* NbAl3 (I4/mmm), (101) surface, D022 structure, 17.5 Å slab, relaxed in the 1×1 cell, cut between atomic planes 0.87 Å apart, with Al outermost on both sides: r²SCAN (remark: r2SCAN probably overstates the clean faces' magnetism) WF (the lower of its 2 distinct values) 3.78 eV, WF (the higher of its 2 distinct values) 4.36 eV
* Ti$_2$AlN (P6$_3$/mmc), (0001) face, MAX-phase structure, 27.2 Å slab, relaxed in the 1×1 cell, cut between atomic planes 2.24 Å apart, with Ti outermost on one side and Al on the other: r²SCAN (remark: r2SCAN probably overstates the clean faces' magnetism) WF (on the side cut with Ti outermost) 4.53 eV, WF (on the side cut with Al outermost) 3.97 eV
* CoSi$_2$ (Fm$\bar{3}$m), (111) cleavage through a layer of substitutional Ti on Co sites, C1 fluorite type, Ti density 2.05 nm⁻² (1/4 planar primitive cells), cell kept neutral, split between atomic planes 1.53 Å apart, Si as the outermost layer on each side, Ti ending up on the relaxed post-cleavage surface: r²SCAN WF (of the face with Ti) 4.73 eV
* TiSi (Pnma), (010) surface, FeB-type structure, axes b < c < a, 18.2 Å slab, relaxed in the 1×1 cell, cut between atomic planes 1.82 Å apart, with Ti and Si outermost on both sides: r²SCAN WF 3.94 eV
* Ti (P6$_3$/mmc), (11$\bar{2}$9) face, non-reconstructed, misoriented from the (0001) plane: r2SCAN+rVV10 on rescaled PBEsol geometries (remark: not checked against measurements; run without spin, though a magnetic state lies lower) WF 3.80 eV; vs lab value: Ti (hcp, P63/mmc): work function 4.33 eV
* TaN (P-6m2), cleavage through a sheet of Al on Ta sites in the (10-10) plane, WC-type structure, 2.95 Al per nm² or 1 per 4 primitive cells of the plane, neutral cell, cut between atomic planes 1.70 Å apart, with N outermost on one side and Ta on the other, with Al on the relaxed surface after cleaving: r²SCAN (remark: r2SCAN probably overstates the clean faces' magnetism; the clean faces are a reconstruction, which may need heat to form) WF (of the face with Al, on the side cut with Ta outermost) 3.92 eV
* Cu (Fm$\bar{3}$m), (111) cleavage through a layer of substitutional Bi on Cu sites, Bi at the cleaved surface after relaxation, Bi areal density 9.04 nm⁻², i.e. 1 per 2 in-plane primitive cells, uncharged cell, interlayer spacing 2.06 Å at the cut: r²SCAN WF (of the face with Bi) 3.87 eV
* Ge (Fd$\bar{3}$m), (100) cleavage through a layer of substitutional Si on Ge sites, Si at the cleaved surface after relaxation, Si areal density 1.55 nm⁻², i.e. 1 per 4 in-plane primitive cells, uncharged cell, interlayer spacing 1.42 Å at the cut: r²SCAN (remark: the clean faces are a reconstruction, which may need heat to form) WF (of the face with Si) 4.80 eV